[RPBE] interstitial F at the coincidence interface of B20 CoSi(001) with bcc Ta(110), one solute atom per 1.15 nm², matched at 6:15 surface cells, rotated by 1°, Ta strained by 2.7% and -3.2% (remark: not checked against measurements; an idealized interface, with no sites tried inside the Ta; the interface was relaxed in a higher electronic state): minimum segregation energy over all sites, referenced to an interstitial site in bulk CoSi (negative = attractive) = -4.52 eV